1. gas-phase dissociation AlCl2(OEt)⁻ → AlCl2 + OEt⁻: ωB97M-V//ωB97X-D3(BJ) (remark: not checked against measurements) dissociation energy at 0 K 4.09 eV
2. gas-phase cleavage of the parent ion CH2FCHF2⁺ into the fragment ion CHF2CHF⁺ and atomic H, parent molecule: 1,1,2-trifluoroethane: ωB97M-V//ωB97X-D3(BJ) (remark: not checked against measurements) dissociation energy at 0 K 2.08 eV
3. Br atom loss from gas-phase NbBr4⁻ to give NbBr3⁻: ωB97M-V//ωB97X-D3(BJ) (remark: not checked against measurements) dissociation energy at 0 K 3.85 eV
4. gas-phase dissociation CoCp(CO)(PH3)⁻ → Co(CO)(PH3) + Cp⁻: ωB97M-V//ωB97X-D3(BJ) (remark: not checked against measurements; the double hybrid and the other functionals disagree; spin-contaminated) dissociation energy at 0 K 1.77 eV
5. the gas-phase dissociation AlH2(OSiH3)⁻ → AlH(OSiH3)⁻ + H: ωB97M-V//ωB97X-D3(BJ) (remark: not checked against measurements) dissociation energy at 0 K 2.46 eV
6. the gas-phase dissociation Rh(hfac)(CO)⁺ → Rh(hfac)⁺ + CO, hfac: hexafluoroacetylacetonato: ωB97M-V//ωB97X-D3(BJ) (remark: not checked against measurements) dissociation energy at 0 K 1.66 eV
7. gas-phase reaction Ca(OH)⁺ → Ca + OH⁺: ωB97M-V//ωB97X-D3(BJ) (remark: not checked against measurements) dissociation energy at 0 K 11.52 eV
8. gas-phase dissociation AlMe(OH)⁺ → AlMe⁺ + OH: ωB97M-V//ωB97X-D3(BJ) (remark: not checked against measurements) dissociation energy at 0 K 5.11 eV
9. gas-phase fragmentation [ZnCl(NC4H8)]⁺ → [ZnCl]⁺ + NC4H8, ligand: pyrrolidino: ωB97M-V//ωB97X-D3(BJ) (remark: not checked against measurements) dissociation energy at 0 K 4.09 eV
10. O atom loss from gas-phase SiOFBr⁻ to give SiFBr⁻: ωB97M-V//ωB97X-D3(BJ) (remark: not checked against measurements) dissociation energy at 0 K 6.17 eV
11. gas-phase dissociation AlMeI2⁻ → AlI2 + CH3⁻: ωB97M-V//ωB97X-D3(BJ) (remark: not checked against measurements) dissociation energy at 0 K 4.55 eV
12. gas-phase dissociation MoCp2(OH)⁻ → MoCp2 + OH⁻: ωB97M-V//ωB97X-D3(BJ) (remark: not checked against measurements) dissociation energy at 0 K 2.10 eV
13. gas-phase fragmentation of GeF(NH2)2⁺ to F⁺ and neutral Ge(NH2)2: ωB97M-V//ωB97X-D3(BJ) (remark: not checked against measurements) dissociation energy at 0 K 13.56 eV
14. the gas-phase dissociation MoO(NH2)⁺ → Mo(NH2)⁺ + O: ωB97M-V//ωB97X-D3(BJ) (remark: not checked against measurements) dissociation energy at 0 K 5.63 eV
15. gas-phase NH3 elimination from Mo(CO)2(NH3)⁻ yielding Mo(CO)2⁻: ωB97M-V//ωB97X-D3(BJ) (remark: not checked against measurements) dissociation energy at 0 K 0.68 eV
16. gas-phase fragmentation reaction [Zr(OH)2]⁺ → [OH]⁺ + Zr(OH): ωB97M-V//ωB97X-D3(BJ) (remark: not checked against measurements) dissociation energy at 0 K 12.25 eV
17. gas-phase dissociation BCl2(dmp)⁺ → BCl2 + dmp⁺ (rearranged), dmp: 3-dimethylaminopropyl: ωB97M-V//ωB97X-D3(BJ) (remark: not checked against measurements) dissociation energy at 0 K 1.65 eV
18. the gas-phase dissociation ZnCl(NMe2)⁺ → ZnCl + NMe2⁺: ωB97M-V//ωB97X-D3(BJ) (remark: not checked against measurements; unsure, as CCSD(T) disagrees; a ground state's spin is unsure; the ion is taken intact, though it has a lower isomer) dissociation energy at 0 K 3.74 eV
19. gas-phase fragmentation reaction [Co(CO)2(NO)(NH3)]⁺ → [NH3]⁺ + Co(CO)2(NO): ωB97M-V//ωB97X-D3(BJ) (remark: not checked against measurements; spin-contaminated) dissociation energy at 0 K 4.42 eV
20. gas-phase dissociation InMe(NEtMe)⁻ → InMe⁻ + NEtMe: ωB97M-V//ωB97X-D3(BJ) (remark: not checked against measurements) dissociation energy at 0 K 2.52 eV
21. gas-phase dissociation Ru(EtCp)Et(CO)2⁺ → Ru(EtCp)Et(CO) + CO⁺: ωB97M-V//ωB97X-D3(BJ) (remark: not checked against measurements) dissociation energy at 0 K 8.14 eV
22. gas-phase fragmentation of RuCl2(CO)⁺ to Cl⁺ and neutral RuCl(CO): ωB97M-V//ωB97X-D3(BJ) (remark: not checked against measurements; a ground state's spin is unsure) dissociation energy at 0 K 7.12 eV
23. gas-phase dissociation SiF3(OEt)⁻ → SiF2(OEt) + F⁻: ωB97M-V//ωB97X-D3(BJ) (remark: not checked against measurements; the ion is at best metastable; a dipole-bound anion wouldn't show in this basis) dissociation energy at 0 K 2.95 eV
24. O⁻ + NbF3 dissociation channel of isolated NbOF3⁻: ωB97M-V//ωB97X-D3(BJ) (remark: not checked against measurements; unsure, as CCSD(T) disagrees; a ground state's spin is unsure) dissociation energy at 0 K 7.29 eV
25. gas-phase dissociation Si(O)Me⁻ → SiMe + O⁻: ωB97M-V//ωB97X-D3(BJ) (remark: not checked against measurements) dissociation energy at 0 K 6.53 eV
26. gas-phase dissociation ZrMeF3⁻ → ZrMeF2⁻ + F: ωB97M-V//ωB97X-D3(BJ) (remark: not checked against measurements) dissociation energy at 0 K 6.40 eV
27. gas-phase dissociation AlF3(thf)⁺ (in loosely held pieces) → AlF2(thf)⁺ + F, thf: tetrahydrofuran: ωB97M-V//ωB97X-D3(BJ) (remark: not checked against measurements) dissociation energy at 0 K 2.25 eV
28. gas-phase dissociation TaEtCl3⁻ → TaCl3 + C2H5⁻: ωB97M-V//ωB97X-D3(BJ) (remark: not checked against measurements; a ground state's spin is unsure; spin-contaminated) dissociation energy at 0 K 4.33 eV
29. the gas-phase dissociation WCp(CO)2⁺ → W(CO)2 + Cp⁺: ωB97M-V//ωB97X-D3(BJ) (remark: not checked against measurements; a ground state's spin is unsure) dissociation energy at 0 K 6.56 eV
30. gas-phase fragmentation of the Mo(OH)⁻ anion to Mo⁻ + OH: ωB97M-V//ωB97X-D3(BJ) (remark: not checked against measurements) dissociation energy at 0 K 3.74 eV
31. the gas-phase dissociation c-C4H2F4⁻ → C4HF4 (SMILES FC1(F)[C]=CC1(F)F) + H⁻, parent molecule: 3,3,4,4-tetrafluorocyclobutene: ωB97M-V//ωB97X-D3(BJ) (remark: not checked against measurements) dissociation energy at 0 K 4.28 eV
32. the gas-phase dissociation GaMe(hfac)⁺ → Ga(hfac) + CH3⁺, hfac: hexafluoroacetylacetonato: ωB97M-V//ωB97X-D3(BJ) (remark: not checked against measurements) dissociation energy at 0 K 4.39 eV